First-principles data

The etch step (*Ge)GeH2F + HF(g) + H2O(g) → *GeH + GeH2F2(g) + H2O(g) (HF breaking the last Ge-Ge back bond, with H2O as the proton's relay) on H-covered Ge(111) with one adatom bound to each topmost Ge (1.25 nm² supercell) was studied in HSE06-D3(BJ)//r²SCAN+rVV10 (remark: not checked against measurements), where its co-adsorption energy of the two reactant molecules (negative if bound) equals -0.91 eV, its ΣE(isolated products) − ΣE(isolated reactants) equals 0.15 eV, its reaction energy from separated reactants to adsorbed products equals -0.41 eV and its energy required to desorb both gaseous products equals 0.56 eV.

Within HSE06-D3(BJ)//r²SCAN+rVV10, the etch step (*N)2(*NH)Si(OH) + HF(g) + NH3(g) → (*N)2SiF(OH)···*NH2 + NH3(g) (HF adding across the Si-N back bond (to *NH), with NH3 as the proton's relay) on β-phase Si3N4 (0001) surface functionalized with OH at 6.0 groups/nm² and NH at 6.0 groups/nm² (1.50 nm² supercell) (remark: not checked against measurements; a proton is already shared or passed in the adsorbed state; the surface is metastable, as it has a lower form) is found to have a co-adsorption energy of the two reactant molecules (negative if bound) of -1.43 eV.

Within RPBE//r²SCAN+rVV10, the etch step (*GeH)(*Si)2Si(OH) + H2O(g) + H2O(g) → (*Si)2Si(OH)2 + *GeH2 + H2O(g) (H2O breaking the Si-Ge dimer bond, with a second H2O as the proton's relay) on H-covered Si0.5Ge0.5(100) surface (2×1, 1 H on each dimer atom) (attack on the 2.47 Å bond of Si, initial distances to O, Si, Si and Ge of 1.66, 2.35, 2.36 and 2.47 Å respectively, 1.22 nm² slab cell) (remark: not checked against measurements; one random arrangement of the alloy) is found to have a co-adsorption energy of the two reactant molecules (negative if bound) of -0.36 eV, a ΣE(isolated products) − ΣE(isolated reactants) of -0.34 eV, a reaction energy from separated reactants to adsorbed products of -0.31 eV and an energy required to desorb the volatile reaction product of -0.03 eV.

The etch step (*O)SiCl3 + HCl(g) + H2O(g) → *OH + H2O(g) + SiCl4(g) (HCl breaking the last Si-O back bond, with H2O as the proton's relay; once the site has reacted with 1 HCl) on α-quartz SiO2(0001) slab at a geminal hydroxyl coverage of 9.7 OH/nm² (1.44 nm² supercell) was studied in HSE06-D3(BJ)//r²SCAN+rVV10 (remark: not checked against measurements; a proton is already shared or passed in the adsorbed state), where its co-adsorption energy of the two reactant molecules (negative if bound) equals -1.10 eV.